NaBa₂AgBr₆ (space group R3), at 0.5 GPa
functional: r2SCAN
static dielectric constant: 7.1

SrScZn₂Ga₂ (space group P3̄m1)
functional: PBEsol
remark: without LO-TO splitting
highest zone-center phonon: 226 cm-1

SrMg₂Ti₂O₇ (space group Imm2), at 4 GPa
functional: HSE06
calculated band gap: 3.78 eV

ordered Sc₀.₅Al₀.₅N (space group I4₁/amd), -3% biaxial strain in the (110) plane
functional: HSE06
calculated smallest direct gap: 1.830 eV
energy relative to the unstrained cell: 34.63 meV/atom
mean in-plane stress, positive in tension: -19.23 GPa

Ge2C3 (space group C2/m)
functional: PBEsol
formation energy: 0.93 eV/atom

Pt3AuZn4 (space group P4/mmm)
functional: PET-MAD-S 1.6 (machine-learned potential)
shear modulus (Hill average): 50.74 GPa
Young's modulus (Hill average): 136.8 GPa
elastic constant C11: 241.4 GPa
elastic constant C12: 98.38 GPa
elastic constant C13: 129.8 GPa
elastic constant C33: 162.5 GPa

NaLiGeF6 (space group P312)
functional: r2SCAN
lowest optical phonon at the zone centre (negative if imaginary): 124.6 cm⁻¹
mean electronic relative permittivity: 1.911
long-wavelength refractive index (mean over directions): 1.383
birefringence (extraordinary less ordinary index): -0.023

Ge2BiAsSe5 (space group Cm)
functional: PBEsol
formation energy: -0.19 eV/atom